DFT results

Crystal, Symmetry, Method, Result
monoclinic Ca4HoO(BO3)3, #8, Boltzmann equation in r2SCAN, "share of the lattice thermal conductivity that is tunnelling between modes at 300 K by the Boltzmann equation in r2SCAN 34.00 %; ratio of the lattice thermal conductivity in r2SCAN at 300 K in the best direction to that in the worst 1.4; lattice thermal conductivity in r2SCAN at 300 K in the worst direction 1.44 W/(m K); mean width of the phonons, as a share of their frequency, in r2SCAN at 300 K 5.7 %; mean lattice thermal conductivity at 300 K by the Boltzmann equation in r2SCAN 1.66 W/(m K)"
orthorhombic Lu3TaO7, #20, Boltzmann equation in r2SCAN, "share of the lattice thermal conductivity that is tunnelling between modes at 300 K by the Boltzmann equation in r2SCAN 29.54 %; ratio of the lattice thermal conductivity in r2SCAN at 300 K in the best direction to that in the worst 1.5; lattice thermal conductivity in r2SCAN at 300 K in the worst direction 1.81 W/(m K); mean width of the phonons, as a share of their frequency, in r2SCAN at 300 K 4.3 %; mean lattice thermal conductivity at 300 K by the Boltzmann equation in r2SCAN 2.15 W/(m K)"
orthorhombic SiS, #36, Boltzmann equation in r2SCAN+D4, "share of the lattice thermal conductivity that is tunnelling between modes at 300 K by the Boltzmann equation in r2SCAN 1.14 %; mean lattice thermal conductivity at 300 K by the Boltzmann equation in r2SCAN 10.43 W/(m K); mean width of the phonons, as a share of their frequency, in r2SCAN with dispersion forces at 300 K 2.9 %; lattice thermal conductivity in its worst direction at 300 K by the Boltzmann equation in r2SCAN 0.98 W/(m K); ratio of the lattice thermal conductivity in r2SCAN with dispersion forces at 300 K in the best direction to that in the worst 16.6"
rhombohedral CaSb2Te4, #166, Boltzmann equation in r2SCAN+rVV10, "share of the lattice thermal conductivity that is tunnelling between modes at 300 K by the Boltzmann equation in r2SCAN 6.19 %; ratio of the best direction's lattice thermal conductivity to the worst's at 300 K by the Boltzmann equation in r2SCAN 2.97; lattice thermal conductivity in its worst direction at 300 K by the Boltzmann equation in r2SCAN 0.90 W/(m K); mean width of the phonons, as a share of their frequency, at 300 K by the Boltzmann equation in r2SCAN 1.86 %; mean lattice thermal conductivity at 300 K by the Boltzmann equation in r2SCAN 2.09 W/(m K)"